Simulation summary

Within DFT-PBEsol, Ta3V2Mo4 (P-3m1) is found to have an E_form of -0.10 eV per atom.
KB2SbO6 (R-3) was studied in RPA@r²SCAN, where its E_form equals -2.23 eV per atom.